## Sr3O(CO4) [No. 140], holes
HSE06 + spin-orbit coupling results
highest power factor over relaxation time (with a coefficient of at least 100 microvolt per K, 300 K): 14 ×10¹⁰ W/(m K² s)

## BaSe3 [No. 113], free carriers (electrons)
r2SCAN + spin-orbit coupling results
highest power factor over relaxation time (300 K): 12 ×10¹⁰ W/(m K² s)
highest power factor over relaxation time (600 K): 32 ×10¹⁰ W/(m K² s)
highest power factor over relaxation time (900 K): 50 ×10¹⁰ W/(m K² s)

## LaAlGe [No. 109], free carriers (electrons)
HSE06 + spin-orbit coupling results
highest power factor over relaxation time (300 K): 21 ×10¹⁰ W/(m K² s)
highest power factor over relaxation time (600 K): 56 ×10¹⁰ W/(m K² s)
highest power factor over relaxation time (900 K): 71 ×10¹⁰ W/(m K² s)

## β-PbO2, holes
r2SCAN + spin-orbit coupling results
remark: The undoped crystal's own electrons and holes change the coefficient by 10 μV/K or more up to 10²⁰ per cm³ at 300 K, up to 10²¹ at 600 K and up to 10²¹ at 900 K, and the second set's often at heavier doping and lower temperature too. Those values, of which some even have their sign reversed, hang on the overlap, and on giving electrons and holes the same relaxation time. r2SCAN can close a real gap. HSE06 gives these bands a gap of 0.07 eV
highest power factor over relaxation time (300 K): 13 ×10¹⁰ W/(m K² s)
highest power factor over relaxation time (600 K): 32 ×10¹⁰ W/(m K² s)
highest power factor over relaxation time (900 K): 27 ×10¹⁰ W/(m K² s)

## Cs2Mg(H2P2O7)2·2H2O [No. 2], holes
r2SCAN + spin-orbit coupling results
remark: The holes are so heavy that they may hop rather than move in bands, which the calculation assumes
highest power factor over relaxation time (300 K): 1.7 ×10¹⁰ W/(m K² s)
highest power factor over relaxation time (600 K): 1.5 ×10¹⁰ W/(m K² s)
highest power factor over relaxation time (900 K): 1.6 ×10¹⁰ W/(m K² s)

## Sr5Se4S [I4/mmm], electrons
HSE06 + spin-orbit coupling results
highest power factor over relaxation time (300 K): 10 ×10¹⁰ W/(m K² s)
highest power factor over relaxation time (600 K): 27 ×10¹⁰ W/(m K² s)
highest power factor over relaxation time (900 K): 50 ×10¹⁰ W/(m K² s)

## LiAsF6 [No. 148], holes
HSE06 + spin-orbit coupling results
remark: The holes are so heavy that they may hop rather than move in bands, which the calculation assumes
highest power factor over relaxation time (300 K): 9.8 ×10¹⁰ W/(m K² s)
highest power factor over relaxation time (600 K): 7.8 ×10¹⁰ W/(m K² s)
highest power factor over relaxation time (900 K): 6.9 ×10¹⁰ W/(m K² s)

## CsCl-type CsAu [No. 221], holes
HSE06 + spin-orbit coupling results
highest power factor over relaxation time (300 K): 1.6 ×10¹⁰ W/(m K² s)
highest power factor over relaxation time (600 K): 4.3 ×10¹⁰ W/(m K² s)
highest power factor over relaxation time (900 K): 7.5 ×10¹⁰ W/(m K² s)